Calculated properties

Formula, Symmetry, Case, Method, Remark, Result
"one H2O molecule on free-standing graphene with a 16-atom hole (four rings, fused as in pyrene) whose 10 rim atoms each carry one F", -, -, r²SCAN+rVV10, r2SCAN+rVV10 missed its lab check on the few such cases measured, adsorption energy E_ads in the physisorbed state (negative when bound) -0.263 eV
zinc-blende SiGe, -, "Ta_Si, an ordered alloy, charge -1, spin 1, about Td symmetry, nucleus: Ta with 4 Ge at 2.52 Å, part of the defect and with the most spin", PBEsol on HSE06 geometries, -, integrated spin magnetization in the atom's Voronoi volume 1.111 electrons
clean Ir(111), -, "O atom (bonded to C and Ir, and to Ir of the surface; one of 3 alike) of intact adsorbed Ir(acac)3, areal coverage of 0.63 per square nanometer", r²SCAN on r²SCAN+rVV10 geometries, -, "ground-state q_Bader(O) -1.00 e; Bader charge on core-ionised O, counting the hole's positive charge -0.67 e; adsorbate's uptake of Bader electrons in response to core ionisation (overstates the charge transfer) 0.75; peak-to-peak variation of the initial-state oxygen 1s shift among like atoms 0.19 eV"
Ru replacing Ti at the (113) twin boundary in C54-phase TiSi2, -, "on the Ti site 1.2 Å from the boundary plane, 1 solute atom per 0.72 nm², a < b < c setting", DFT-r2SCAN, not checked against measurements, segregation energy relative to a substitutional site in bulk TiSi2 (negative = favorable segregation) -1.14 eV
"rearranged form of fluorinated β-Ga2O3(010), with terminal F and bridging F", -, "recoil ejection of F from the surface, kick 25° from the outward normal at a random open azimuth to the F atom, which has 1 F-Ga bond to the surface and is outermost, 1.37 nm² cell at 0 K", r²SCAN+rVV10 on r²SCAN geometries, not checked against measurements, energy cost of removing a neutral fluorine atom with all atomic positions fixed 5.21 eV
pristine TiN(100), -, "ordered monolayer of the phosphonic acid C7H9O3P (R-PO(OH)2 → RPO3H* + ½ H2, R = benzyl)", rev-vdW-DF2, "not checked against measurements; a small difference, which magnifies errors", reaction energy per additional molecule as coverage goes from 3.20 to 3.74 nm⁻² (negative if favourable) -4.0 eV; reaction energy per additional molecule as coverage goes from 3.74 to 4.48 nm⁻² (negative if favourable) -2.9 eV
gaseous ScCl3(PH3), -, name: trichloro(phosphine)scandium, G0W0@ωB97X-D3(BJ)//ωB97X-D3(BJ), not checked against measurements, "EB of occupied level 1 (numbered from the HOMO, degenerate levels grouped) 11.3 eV; EB of occupied level 2 (numbered from the HOMO, degenerate levels grouped) 11.7 eV; EB of occupied level 3 (numbered from the HOMO, degenerate levels grouped) 12.3 eV; EB of occupied level 4 (numbered from the HOMO, degenerate levels grouped) 12.5 eV; EB of occupied level 5 (numbered from the HOMO, degenerate levels grouped) 13.2 eV; EB of occupied level 6 (numbered from the HOMO, degenerate levels grouped) 15.7 eV"
reaction [Sc(C6H6O7)(H2O)4]⁺(aq) ⇌ [Sc(C6H5O7)(H2O)4](aq) + H⁺(aq), -, "ligand, in any protonation state: citrate", PBE0-D3(BJ)/SMD//B3LYP-D4 with 12 explicit outer waters, the same calculation in ωB97M-V/SMD missed its lab check; the method's mean absolute error on like measurements is 2.2 log units, pKa value at 25 °C 1.2
"coherent, periodic (111) multilayer of perovskite-phase BaTiO3 and BaZrO3", -, "alternating layers 3 and 1 cation planes thick, no external stress, P1 structure, pseudocubic setting with a ≤ b ≤ c", DFT-PBEsol, "not checked against measurements; functionals give different space groups; the cell is polar, so this may be a frozen ferroelectric's response", P_ion (formal charges) 14.7 μC cm⁻²
polar orthorhombic HfO2, Pca2_1, "F_O–N_O center, charge +1, spin 1/2, on the O site with 3 Hf at a mean 2.10 Å and the O site with 3 Hf at a mean 2.10 Å, about C1 symmetry, nucleus: O with 3 Hf at 2.03 to 2.15 Å, 2.81 Å from the atom with the most spin", DFT-HSE06, the electron may be partly the host's own, ¹⁷O principal hyperfine coupling constant (smallest in magnitude) -5.35 MHz; intermediate-magnitude principal value of the ¹⁷O hyperfine tensor -5.44 MHz; largest-magnitude principal value of the ¹⁷O hyperfine tensor -17.2 MHz; core-polarisation term of the isotropic ¹⁷O HFCC 3.00 MHz
clean Ta(110), -, "ordered monolayer of the carboxylic acid C12H25NO2 (R-COOH → RCOO* + ½ H2, R = 11-aminoundecyl), areal density 4.35 nm⁻², 1-molecule supercell", BEEF-vdW on rev-vdW-DF2 geometries, "this kind of calculation missed its lab check; such changes were mostly too negative; a carboxylate has bent over, and binds through its carbon too", WF shift vs. uncoated substrate -2.26 eV
hexagonal GaN, -, "Li_Ga–V_N center, charge 0, spin 1/2, about Cs symmetry, nucleus: Ga with 4 N at 1.94 to 1.97 Å, 3.08 Å from the atom with the most spin, mean of 2 alike", DD-PBE0 on HSE06 geometries, "this charge is never the stable one; rough, as it's sensitive to the k-mesh; the isotropic part lacks core polarization", ⁶⁹Ga isotropic hyperfine coupling 29.1 MHz; axial hyperfine coupling constant b of ⁶⁹Ga (with A∥ = a + 2b) 1.57 MHz